First-principles data

When the gas-phase dissociative ionization e⁻ + Hf(MeCp)2(OMe) → Hf(MeCp)2⁺ + OCH3 + 2 e⁻ is calculated with PBE0-D3(BJ)//ωB97X-D3(BJ) (remark: not checked against measurements), the thermochemical threshold at 0 K is 10.00 eV.